When MgBa2O3 (001) (space group C2/c) (12.5 Å film) is calculated with DFT (PBEsol), the CBM depth below vacuum is 1.49 eV.

When ZnCaGe (10-10) (space group P-62m) (6.0 Å film) is calculated with DFT-LDA, the D(E) averaged from about 0.2 eV below to about 0.2 eV above EF is 0.756 states/eV per atom.

When the (010) surface of Ag2HgSiSe3Te (space group Cm) (4.2 Å film) is calculated with r2SCAN meta-GGA, the γ_surf is 0.29 J/m2.

When GaCo3Sc2 (10-10) (space group P63/mmc) (12.9 Å film) is calculated with HISS (remark: doubtful: it includes the strain energy of another functional's geometry), the γ_surf is 1.58 J/m2.

When the Zn_Cd defect in CdY2Ge2 (space group P4/mbm) (1 in 6) is calculated with vdW-DF-C09 (remark: doubtful: it includes the strain energy of another functional's geometry), the ΔE_sub is 0.20 eV.

When ZnMoZrHf (space group F-43m) is calculated with HSE06 hybrid DFT, the calculated bandgap energy is 0.00 eV.

We ran r2SCAN+rVV10 on Sn2NiMg (space group Cmmm) (remark: doubtful: it includes the strain energy of another functional's geometry) and found that its formation energy from the elements is -0.13 eV/atom.

We ran r2SCAN meta-GGA on Ti substituting for Nb in Nb3Cr3C (space group Fd-3m) (1 in 12) (remark: doubtful: the average over energy may be far from the value at the Fermi level itself, and can even change the other way) and found that its D(E) averaged from about 0.4 eV below to about 0.4 eV above EF is 0.678 states/eV per atom.

We ran HSEsol on a neutral Si vacancy (site 4 of 5) in HfCo2NiSi5 (space group P3m1) (36-atom cell) and found that its D(E) averaged from about 0.4 eV below to about 0.4 eV above EF is 0.255 states/eV per atom.

When the (010) surface of ScBiS2 (space group C2/c) (3.6 Å film) is calculated with AM05 (remark: doubtful), the D(E) averaged from about 0.4 eV below to about 0.4 eV above EF is 0.392 states/eV per atom.

When a neutral N interstitial in Ti3GeN (space group Cmcm) (30-atom cell, from the pure elements) is calculated with DFT (PBEsol), the E_f is 0.04 eV.

When the neutral V_O defect (site 3 of 8) in TiHfSi2O8 (space group Cm) (36-atom cell) is calculated with r2SCAN meta-GGA (remark: doubtful: differences from other cells or methods may come from unequal k-meshes, smearings or other settings), the largest on-site spin moment is 0.843 Bohr magnetons.

When the Au_Ge defect in HfGeO4 (space group I41/a) (1 in 4) is calculated with rev-vdW-DF2, the total spin moment ms of the cell is 0.999 Bohr magnetons and the largest on-site spin moment is 0.336 Bohr magnetons.

We ran optPBE-vdW on BaO6Br2 (110) (space group C2/c) (12.3 Å film) and found that its VBM depth below vacuum is 6.89 eV.

We ran rVV10 on BiAsSe3 (space group R3m) and found that its V/N is 26.9 Å³/atom.

We ran vdW-DF2 on HfRh4Zn2Ga (space group P4/mmm) and found that its D(E) averaged from about 0.4 eV below to about 0.4 eV above EF is 0.245 states/eV per atom.

When SnCuPt4 (100) (space group C2/m) (8.8 Å film) is calculated with r2SCAN meta-GGA, the electron work function is 5.11 eV.

We ran HSE06 hybrid DFT on Zn2Y3Si4 (010) (space group C2/m) (8.1 Å film) and found that its calculated bandgap energy is 0.00 eV.

When N substituting for O (site 1 of 7) in ThTa2O7 (space group C2/m) (1 in 28) is calculated with r2SCAN meta-GGA, the ΔE_sub is 5.16 eV.

When Co2Sc7Se2 (010) (space group Imm2) (20.7 Å film) is calculated with HSE06 hybrid DFT (remark: doubtful: it includes the strain energy of another functional's geometry), the γ_surf is 1.84 J/m2.

When KCl3 (001) (space group P-1) (7.6 Å film) is calculated with DFT-LDA, the VBM depth below vacuum is 7.27 eV.

We ran HSE06 hybrid DFT on YGe (100) (space group Pnma) (11.8 Å film) and found that its calculated bandgap energy is 0.00 eV. Experimentally, bulk YGe (Cmcm) has a band gap of 0 eV (metallic, no gap).

We ran AM05 on Sn substituting for In in Hf6In2S (space group Fm-3m) (1 in 8) (remark: doubtful: it includes the strain energy of another functional's geometry) and found that its ΔE_sub is -0.14 eV.

When Ca5As4P4 (space group C2/m) is calculated with DFT-LDA, the V/N is 22.6 Å³/atom.

When Zn3SeTe2 (space group Cc) is calculated with HSE06 hybrid DFT, the shortest nearest-neighbor distance is 2.484 Å.

We ran DFT-LDA on ZrAgCu2LiSe4 (space group P-42m) (remark: doubtful: it includes the strain energy of another functional's geometry) and found that its enthalpy of mixing ΔH_mix from the P-43m end members LiAg3ZrSe4 and LiCu3ZrSe4 is -13.83 meV atom⁻¹.

We ran r2SCAN+rVV10 on the Cr_Pt defect (site 2 of 2) in Pt2SnHfSe8 (space group P2/m) (1 in 4) and found that its lattice constant a is 6.409 Å, its lattice parameter b is 3.769 Å, its c is 11.59 Å, its mean distance between the dopant and its 6 nearest neighbours is 2.564 Å and its volume change per atom is -1.614 %.

We ran r2SCAN meta-GGA on the (100) surface of NbRu5 (space group Cmmm) (5.7 Å film) and found that its D(E) averaged from about 0.2 eV below to about 0.2 eV above EF is 1.526 states/eV per atom.

We ran r2SCAN meta-GGA on ZnRu3V2 (space group P4/mmm) and found that its D(E) averaged from about 0.4 eV below to about 0.4 eV above EF is 0.621 states/eV per atom.

When a 2D sheet of ScOI (space group C2/m) (1 layer) is calculated with DFT-LDA, the hole effective mass (harmonic mean over directions) is 0.467 m_e.

We ran r2SCAN meta-GGA on the Bi_Se defect in a sheet of Th2S2SeH2 (1 in 4) and found that its electron work function is 6.67 eV.

When the neutral V_Ta defect (site 1 of 2) in RuTa3Se8 (space group Cm) (24-atom cell) is calculated with r2SCAN+rVV10, the D(E) averaged from about 0.4 eV below to about 0.4 eV above EF is 0.551 states/eV per atom.